Calculated properties

r2SCAN gives magnesium at the symmetric [001] tilt boundary Σ13 (510) of bcc molybdenum (substituted for Mo, areal solute concentration 1.32 atoms/nm²) a nearest-neighbor Mg-Mo distance (shortest) of 3.00 Å, a Mg solute Bader net charge of 1.56 e and an expansion normal to the boundary relative to the clean boundary of 0.06 Å.